When the band of the antisymmetric deformation of CH3 bonded to Al (2 modes per cell) at the reacting site after the step AlMe3 → AlMe2* + Me* on Ru(0001), with a quarter layer of O in hcp hollows (2×2) (1.0 nm² cell) is calculated with rev-vdW-DF2 (remark: such values missed their lab check in r2SCAN+rVV10; the product may have lower forms), the intensity-weighted band center in the harmonic approximation is 1393 cm⁻¹.
We ran PBE0-D3(BJ)/SMD//B3LYP-D4 on the rupture of the Si–Si bond in Si(SiH₃)₂(OH)-SiH₃ (a cluster representing silicon) by hydrolysis in aqueous medium with NH₃ as promoter (3 further explicit waters, etchant at 1 mol/L, direct path with no adduct) (remark: this method missed its lab check) and found that its largest free energy barrier at 25 °C measured from the reactants or any preceding minimum is 60.9 kJ/mol and its per-bond log10 TST rate (rate in s⁻¹) for 1 M etchant at T = 25 °C is 2.1.
When a Hf-for-Si substitution paired with a S-for-O substitution in alpha-quartz silicon dioxide (charge +3, spin 1/2, about C1 symmetry) is calculated with hybrid DFT (HSE06), the sum of Hf atomic spin populations is 0.00 electrons, the sum of O atomic spin populations is 0.27 electrons, the sum of S atomic spin populations is 0.72 electrons and the sum of Si atomic spin populations is 0.00 electrons.
We ran DFT (r2SCAN) on a Be-for-Ga substitution paired with a Si-for-In substitution in CuAu-type In₀.₅Ga₀.₅As (In and Ga in alternate (001) planes (the real alloy is mostly random), charge 0, C1 symmetry, local vibrational mode: the 3rd highest of 6, shared by the defect's Be and Si) and found that its fraction of the mode's kinetic energy localized on the defect's Be atom is 0.74, its fraction of the mode's kinetic energy localized on the defect's Si atom is 0.18, its fractional contribution to the kinetic energy of the mode from one arsenic atom located 2.36 Å from the defect beryllium is 0.02 and its angle between the c axis and the displacement of the defect Be atom is 45 deg.
We ran r2SCAN with a full core hole on an O atom (neighbours Ga at 1.90 Å (which has 4 O), Zn at 2.01 Å (4 O), Zn at 2.07 Å (4 O), Ga at 2.11 Å (5 O)) in amorphous ternary oxide containing gallium and zinc in a mole ratio of 1 to 1 (defect-free, quenched sample 2, 1 eV broadening, energy scale calibrated to ZnO's measured peak) (remark: such values missed their lab check; a learned potential made the glass) and found that its O K-edge absorption onset at a cross section of 0.25 Mb is 532.63 eV, its E_centroid (O K-edge XAS, 528–548 eV) is 538.53 eV, its O K-edge NEXAFS peak position (1st of 2) is 534.3 eV and its energy position of oxygen K-edge XANES peak 2 of 2 is 537.3 eV.
We ran harmonic transition-state theory on optB88-vdW//rev-vdW-DF2 on the reaction RuCl2(CO)3* → RuCl2(CO)2* + CO* on Ru/Si-terminated CsCl-type RuSi(110) precovered with 6.2 CH3 per nm² (0.97 nm² cell) (remark: the same calculation in rev-vdW-DF2 missed its lab check on clean surfaces' barriers; the surface itself rearranges; the layer rearranges into a higher form than its reference, and a lower one may exist; may be too fast, as any rise to the separated fragments isn't counted) and found that its log10 of the reactive sticking probability at 300 °C, assuming no blocking by the layer is 0.0.
When the reaction O(surface) + F2(g) → 2 F(surface) + 1/2 O2(g) on fluorinated anatase TiO₂(101) slab with 5.2 terminal F nm⁻² and 5.2 bridging F nm⁻², in which 1.7 O nm⁻² have been exchanged, each for 2 F (1.16 nm² cell) is calculated with rev-vdW-DF2//r2SCAN+rVV10 (remark: not checked against measurements; a rebuilt layer, which a real surface needn't reach), the average reaction energy from zero to this coverage is -3.63 eV.
When a Zn atom (neighbours O at 1.93, 1.93, 2.06 and 2.15 Å; nearest metal Ga at 3.09 Å; 2.27 Å from the defect) at an O vacancy (charge +2; the missing O was bonded to 3 Ga and 1 Zn; nearest metals Zn at 2.3 Å, Ga at 2.4 Å, Ga at 2.5 Å, Ga at 2.6 Å and Ga at 3.2 Å) in amorphous ternary oxide containing gallium and zinc in a mole ratio of 5 to 1 is calculated with r2SCAN ΔSCF (remark: not checked against measurements; a learned potential made the glass; includes a lasting rearrangement of the glass; without the cell's charged background, about 0.2 eV higher per unit of positive charge), the ΔBE(Zn 2p) relative to the Zn mean in the defect-free film is 0.56 eV.
We ran DFT (r2SCAN) on 2D SnGeTe₂ (SnS prototype), top Ge+Te, bottom Sn+Te (in a form with no polar shift, on the polar form's lattice) (remark: not checked against measurements) and found that its total-energy difference E − E(polar) is 189.58 meV per 4-atom cell.
When Ta substituting for Hf next to a S vacancy in free-standing monolayer 1T-HfS₂ is calculated with rev-vdW-DF2 (remark: depends on the cell's size; a carrier spreads over the cell; not checked against measurements), the formation energy when neutral (from bcc Ta, hcp Hf and α-S) is 5.31 eV.
When a Co-for-Si substitution in zinc-blende Si₀.₅Ge₀.₅ (space group F-43m) (an ordered alloy, charge -2, spin 3/2, about Td symmetry, nucleus: Ge with 1 Co at 2.36 Å and 3 Si at 2.39 Å, 2.36 Å from the atom with the most spin, mean of 4 alike) is calculated with PBEsol on HSE06 geometries, the ∫(ρ↑ − ρ↓) dV over the atom's Voronoi cell is 0.093 electrons.
When a bilayer of GaSe-type GaInS2 (S-In-Ga-S from the bottom) on HfSe2 with its upper layer shifted 5/6 of the cell's long diagonal from AbC CbbC stacking (sites lettered from the bottom, anions in capitals, strained to a common lattice, AbC AccA is at 1/3) is calculated with r2SCAN+rVV10 (remark: not checked against measurements), the energy relative to AbC AccA stacking is 48.73 meV per unit cell, the interlayer separation measured between the facing planes of atoms is 3.472 Å and the ΔV (top vacuum − bottom vacuum) is 401.9 mV.
We ran rev-vdW-DF2 on r2SCAN+rVV10 geometries on the reaction Zn-O + HCl → Zn-Cl + H-O of one molecule with one Zn-O bond in InGaZnO₄ in the amorphous state (at one 1.98 Å bond picked as typical, with the attacked Zn bonded to 4 O, and the leaving O to 3 Zn and 1 In at angles of 86°, 109° and 114° to the bond) (remark: the same calculation in r2SCAN+rVV10 missed its lab check on reaction energies; a learned potential made the glass; other bonds change too; the search is unsure in glasses with a metal; the molecule falls apart with no barrier; the attacked bond doesn't fully break; includes a lasting rearrangement of the glass) and found that its ΔE_rxn (vs. free molecule + empty glass, negative = favourable) is 1.03 eV.
When an extra H₂O molecule, whole or dissociated into two OH groups, in amorphous In-Ga oxide (In:Ga = 3:1) (at a site beside a void where it rests at charge 0 as two hydroxyls, with O bonded to In at 2.06 Å, In at 2.16 Å, and O bonded to In at 2.17 Å, In at 2.21 Å) is calculated with HISS (remark: a learned potential made the glass; not checked against measurements, and a related check on crystals missed; one site in one model; includes a lasting rearrangement of the glass), the dissociation energy ΔE_diss (intact molecule → two hydroxyls) is -0.63 eV.
We ran rev-vdW-DF2 on the reaction Si2H6* → 2 SiH3* on Si-terminated Mo3Si(110) precovered with 3.0 CO per nm² (1.35 nm² cell) (remark: this method missed its lab check on clean surfaces' barriers) and found that its reverse activation barrier from the separately adsorbed products is 0.84 eV and its energy of the activated complex relative to the reactant in the gas phase is -1.60 eV.
We ran HISS on a Tc-for-In substitution in cubic indium sesquioxide (on the In site with 6 O neighbours at a mean 2.19 Å, net spin 2 μB at charge +2 and 3 μB at charge +1, in a metastable form at charge +1) (remark: the host also self-traps holes; such values missed their lab check) and found that its vertical transition energy for radiative hole capture, initial charge state +1 is 0.59 eV and its vertical optical ionization energy, hole to the valence band, initial charge state +2 is 3.18 eV.
We ran r2SCAN ΔSCF on r2SCAN+rVV10 geometries on a surface Ta atom (bonded to 10 Ta, and to As of the adsorbate; 0.1 Å above the adsorbate-free surface's top heavy atom) beside reacted AsH3 (split into As (on Ta) and 3 × H (on Ta)) on uncovered (110) face of tantalum (coverage 0.81 per nm²) (remark: its lab check passed, but had no case like this; other products may be lower) and found that its Ta 4f7/2 core-level binding energy relative to EF (calibrated against one experimental peak) is 22.09 eV, its Ta 4f7/2 BE shift from the substrate signal is 0.53 eV, its initial-state part of BE(Ta 4f7/2) − BE(substrate Ta 4f7/2) is 0.67 eV and its screening component of the substrate-referenced tantalum 4f7/2 binding-energy shift is -0.14 eV.
We ran harmonic transition-state theory on RPBE//rev-vdW-DF2 on the reaction Rh(CH2CHCH2)(CO)2* → Rh(CH2CHCH)(CO)2* + H* on Rh(211) precovered with 1.9 CH2CHCH2 per nm² (1.07 nm² cell) (remark: the layer rearranges into a higher form than its reference, and a lower one may exist; may be too fast, as any rise to the separated fragments isn't counted) and found that its log10 of the forward rate constant in s⁻¹ at 200 °C is 9.0, its log10 of the forward rate constant in s⁻¹ at 300 °C is 9.6 and its log10 of the forward rate constant in s⁻¹ at 400 °C is 10.0.
We ran rev-vdW-DF2 on CH₃ adsorbed on the Si-terminated NbSi₂(10-12) surface precovered with 9.8 Si atoms/nm² (1.53 nm² cell) (remark: this method missed its lab check on clean surfaces) and found that its adsorption energy E_ads (negative = bound) is -2.79 eV and its shift in adsorption energy vs. the clean surface (positive if weaker) is -0.24 eV.
We ran RPBE on r2SCAN geometries on substitutional silver on an ruthenium site in a-Ru₅₀Ti₅₀ (mean over sites) (remark: the same calculation in r2SCAN missed its lab check; a learned potential made the glass; only 2 sites gave a value; sites were chosen for an easy hop of the host's atom) and found that its excess activation energy of vacancy-mediated hopping over Ru's own (hop barrier difference less vacancy binding) is -0.44 eV.
When Ta on Si's site in 4H-SiC (space group P63mc) (4H polytype, charge -1, spin 1, on the quasi-cubic site of Si, about C3v symmetry, nucleus: C with 3 Si at 1.83 to 1.84 Å and 1 Ta at 2.07 Å, 2.07 Å from the atom with the most spin, mean of 3 alike) is calculated with PBEsol on HSE06 geometries, the ∫(ρ↑ − ρ↓) dV over the atom's Voronoi cell is 0.064 electrons.
We ran TASK on r2SCAN geometries on GaAlAs₂:Cd (P-4m2, [Cd] = 3.4×10²⁰ cm⁻³, 3.12% of Ga sites) (ordered alloy, periodic array of neutral dopants, at the undoped r2SCAN lattice, no spin-orbit coupling) (remark: the same calculation in HSE06 missed its lab check) and found that its rigid-band optical mass of the undoped host at the same hole density is 0.464 m₀ and its rigid-band unscreened plasma energy of the pristine host at equal hole density is 1.01 eV.
When an Y-for-La substitution in A-lanthanum(III) oxide (charge +1, spin 1/2, about C1 symmetry, nucleus: La with 7 O at 2.32 to 2.80 Å, 2.8 Å from the atom with the most spin) is calculated with PBEsol on HSE06 geometries (remark: the isotropic part lacks core polarization), the isotropic part of the ¹³⁹La hyperfine tensor is -12.7 MHz and the anisotropic ¹³⁹La hyperfine coupling constant b (A∥ = a + 2b) is -0.59 MHz.
When AP-stacked bilayer CdBr₂ along the sliding path from AbC AcB to AbC BaC (sites lettered from the bottom, anions in capitals) is calculated with r2SCAN+rVV10, the in-plane lattice constant held at the single-layer value is 3.966 Å.
We ran DFT (r2SCAN) on K diffusing by the vacancy mechanism in tetragonal Al₃Ru₂ (space group I4/mmm) (on Ru's site, paired with a vacancy of Ru, rich limits set by the pure elements or spontaneous vacancies, ignoring other compounds) (remark: this method missed its lab check; may not be converged with the cell's size; diffusion in real samples may be far faster) and found that its activation energy of diffusion with equilibrium vacancies, Ru-rich is 4.92 eV and its activation energy of diffusion with equilibrium vacancies, Al-rich is 3.01 eV.
We ran ωB97X-D3(BJ) on the transition state of the gas-phase protolysis MnCp2 + HI → MnCpI + CpH (sextet path) and found that its imaginary-mode wavenumber (magnitude) is 59 cm⁻¹, its sum of Hirshfeld atomic charges Σq over the fragment from reactant 1 is -0.09 e and its spin density summed over the first reactant's atoms is 4.93.
We ran RPBE on rescaled r2SCAN geometries on one S atom captured by the Ta monovacancy in hexagonal tantalum disilicide (space group P6₂22) (S next to 5 Si and 1 Ta, including the vacancy's formation, S taken from S2 gas, removed Ta referred to the pure element) (remark: not checked against measurements) and found that its solution energy without ZPE correction is 3.97 eV and its solution energy including r2SCAN zero-point energy is 4.00 eV.
We ran LAK on r2SCAN geometries on an In atom (bonded to 6 O at 2.07 to 2.35 Å) in amorphous ternary oxide containing indium and gallium in a mole ratio of 2 to 1 (defect-free, quenched sample 4) (remark: such values missed their lab check, which had only other elements; a learned potential made the glass) and found that its ¹¹⁵In nuclear quadrupole coupling constant (C_Q) is 224 MHz.
When In on Ru's site in amorphous Ru70Ta30 (mean over sites) is calculated with RPBE on r2SCAN geometries (remark: the same calculation in r2SCAN missed its lab check; a learned potential made the glass; only 2 sites gave a value; sites were chosen for an easy hop of the host's atom), the excess activation energy of vacancy-mediated hopping over Ru's own (hop barrier difference less vacancy binding) is -1.13 eV.
We ran hybrid DFT (HSE06) on a Mg-for-Al substitution paired with a N-for-O substitution in θ-aluminium oxide (space group C2/m) (in its lowest form at each charge) (remark: not checked against measurements) and found that its relaxation volume (charge state +1, electron reservoir at the VBM) is 8.6 Å³ and its relaxation volume at charge +1, Fermi level at the bottom of the conduction band is 15.9 Å³.
When an O self-interstitial in rock-salt magnesia (net spin 1 μB at charge +1 and 0 μB at charge 0) is calculated with hybrid DFT (HSE06), the transition level ε(+/0) measured from the VBM is 0.57 eV and the transition level ε(+/0) measured down from the CBM is 5.97 eV.
When the gas-phase dissociative ionization e⁻ + WCl5(NHtBu) → WCl5⁺ + NHtBu + 2 e⁻ is calculated with B2GP-PLYP-D3(BJ)//ωB97X-D3(BJ) (remark: not checked against measurements), the thermodynamic threshold (T = 0 K) is 10.95 eV.